{"compound": "bare α-Al2O3(0001)", "system": "S atom (bonded to 3 F, and to O of the surface) of intact adsorbed SF4, coverage 0.73 per nm²", "method": "r2SCAN+rVV10", "remark": "partly dissociated, with a bond stretched by over 18%; at best metastable, as a reacted form is lower", "shortest bond length S-F [Å]": 1.54, "longest bond length S-F [Å]": 1.80, "bond length S-O (to the surface) [Å]": 2.04, "height above the adsorbate-free surface's top heavy atom [Å]": 1.9}